Calculated properties

crystal; symmetry; case; experiment; functional; remark; result
SnInAuAg5; I212121, no. 24; -; -; LDA; -; volume 18 Å³/atom
SnPbO2; Imma, no. 74; aluminum incorporated on the tin sublattice (AlSn), 25% Al; -; optB88-vdW; -; "calculated widest gap near the Fermi level 0.955 eV; calculated gap between filled and empty levels 0.000 eV"
GaAl5As6; C2/m; -; -; LDA; doubtful: it includes the strain energy of another functional's geometry; energy of formation -0.2 eV/atom
ZnPbSe2; R3m, no. 160; sheet, 1 layer; -; MS2; doubtful: it includes the strain energy of another functional's geometry; energy of formation -0.4 eV/atom
MoWS2Se2; P3m1, no. 156; phosphorus incorporated on the sulfur sublattice (PS) (next to 3 Mo), under -1.5% of biaxial strain in the (0001) plane, 1 in 8; -; PBEsol; doubtful: it includes the strain energy of another functional's geometry; substitution energy 1.7 eV
chalcopyrite magnesium silicon nitride; I-42d, no. 122; -; -; PBEsol; -; volume 11 Å³/atom
ilmenite sodium metaniobate; -; -; NaNbO3 (Pbcm): formation enthalpy = -2.7277 eV/atom (298 K); PBE; -; energy of formation -2.5 eV/atom
ilmenite-type MgGeO3; R-3; -; MgGeO3 (phase not stated): refractive index = 1.755 (at 589 nm, middle principal value); LDA; -; "mean electronic relative permittivity 3.556; long-wavelength refractive index (mean over directions) 1.886; birefringence (extraordinary less ordinary index) -0.088"